Computed values

[WC] SrCuO2 (Cmcm), -2% biaxial strain in the (010) plane: volume = 13.7 Å³/atom